{"formula": "ordered HfSnSe0.5S0.5", "sg": "P4mm", "xc": "r²SCAN", "remark": "without LO-TO splitting", "highest optical phonon frequency at Γ [cm-1]": 275}
{"formula": "ReSSe", "sg": "P-3m1", "xc": "RPA@r2SCAN", "ΔHf [eV/atom]": -0.2}
{"formula": "Sc2RuPd", "sg": "P4/mmm", "case": "in the unit cell of Sc2RuNi", "xc": "HSE06", "remark": "doubtful: differences from other cells or methods may come from unequal k-meshes, smearings or other settings", "wavenumber of the lowest-lying optical phonon at the Brillouin zone centre (negative if imaginary) [cm-1]": 146.2}
{"formula": "Cs2HgSiSe4", "sg": "I-42m", "xc": "PBEsol+D3", "directionally averaged hole effective mass (harmonic mean) [m0]": 0.639}
{"formula": "LaScTa2O8", "sg": "C2", "xc": "GGA-PBEsol", "ΔHf [eV/atom]": -3.2}
{"formula": "Os2B3", "sg": "P6_3/mmc", "xc": "GGA-PBEsol", "ΔHf [eV/atom]": -0.3}
{"formula": "NaSnAs", "sg": "P3m1", "xc": "r²SCAN", "directionally averaged lattice thermal conductivity κL at 300 K [W m-1 K-1]": 2.547, "κ_lat ⊥ c at 300 K [W m-1 K-1]": 3.248, "c-axis component of the lattice thermal conductivity tensor at 300 K [W m-1 K-1]": 1.144, "isotopically pure lattice thermal conductivity κ_pure at 300 K, averaged over x, y and z [W m-1 K-1]": 2.580}
{"formula": "CaIn3", "sg": "Pm-3m", "xc": "GGA-PBEsol", "density of electronic states g(E) within roughly 0.2 eV on either side of the Fermi level [states/eV per atom]": 0.459, "G_Hill [GPa]": 25.29, "Hill-averaged Young's modulus [GPa]": 63.55, "elastic stiffness constant C11 [GPa]": 70.95, "elastic stiffness constant C12 [GPa]": 29.70, "elastic stiffness constant C44 [GPa]": 28.99}
{"formula": "V3Pd2", "sg": "I4/mmm", "case": "in the unit cell of V3Au2", "xc": "vdW-DF3-opt1", "density of electronic states g(E) within roughly 0.2 eV on either side of the Fermi level [states/eV per atom]": 0.937}
{"formula": "YRuSi", "sg": "P4/nmm", "xc": "PET-OMat-S (machine-learned potential)", "elastic stiffness constant C44 [GPa]": 38.92, "Poisson's ratio from the Hill-averaged bulk and shear moduli": 0.268, "longitudinal sound velocity vl (polycrystalline) [km s⁻¹]": 5.221, "polycrystalline transverse sound velocity [km s⁻¹]": 2.941, "Debye temperature derived from elastic moduli [K]": 362.8}
{"formula": "Sn2MoSiO6", "sg": "R3", "xc": "r2SCAN+rVV10", "remark": "without LO-TO splitting", "highest optical phonon frequency at Γ [cm-1]": 710}
{"formula": "LaZr2Ir2", "sg": "I4/mmm", "xc": "TM", "ΔHf [eV/atom]": -0.6}
{"formula": "Cd2AsI", "sg": "I-42d", "case": "external pressure of 3 GPa", "xc": "CAM-B3LYP", "theoretical smallest direct gap [eV]": 3.956}
{"formula": "HfTaZn2", "sg": "P4/mmm", "xc": "optB88-vdW", "V/N [Å³/atom]": 17}
{"formula": "SrBi2O4", "sg": "C2/m", "case": "uniaxial [001] strain of -1%", "xc": "r2SCAN+D3(BJ)", "wavenumber of the lowest-lying optical phonon at the Brillouin zone centre (negative if imaginary) [cm-1]": 35.54}
{"formula": "CdY3C", "sg": "Pm-3m", "xc": "GGA-PBEsol", "remark": "doubtful: the average over energy may be far from the value at the Fermi level itself, and can even change the other way", "density of electronic states g(E) within roughly 0.2 eV on either side of the Fermi level [states/eV per atom]": 1.376}